First-principles data

crystal & symmetry & case & method & remark & orientationally averaged specific residual resistivity (dilute limit) [μΩ cm per at.%] \\
\hline
copper dialuminide & I4/mcm & cobalt substituting for copper & LAK + defect scattering theory & not checked against measurements & 3.43 \\